Computed values

At the DFT-PBEsol level, diffusion of the pair of substitutional Cl and a vacancy on Ir sites along the Σ3 (111)[1-10] symmetric tilt grain boundary in CsCl-type IrAl (remark: not checked against measurements) shows a segregation energy from the same defect in bulk IrAl (negative if bound) of -2.56 eV.